Crystal & System & Theory & Remark & Density of states at the Fermi level in cation plane 13 [per eV per cation] & Density of states at the Fermi level in cation plane 14 [per eV per cation] & Density of states at the Fermi level in cation plane 15 [per eV per cation] & Density of states at the Fermi level in cation plane 16 [per eV per cation] & Density of states at the Fermi level in cation plane 17 [per eV per cation] \\
\hline
a shorted capacitor of tetragonal (P4mm) PbTiO3 (001) between Pt(001) electrodes & 17 cation planes thick, ending in TiO2, fcc Pt strained to fit the film, abrupt single-domain model, with Al in place of all the outermost cations at its top interface, polarized toward the top interface, planes counted from the interface that the polarization points away from & r2SCAN+rVV10 & not checked against measurements & 0.0089 & 0.0017 & 0.19 & 0.032 & 0.0019 \\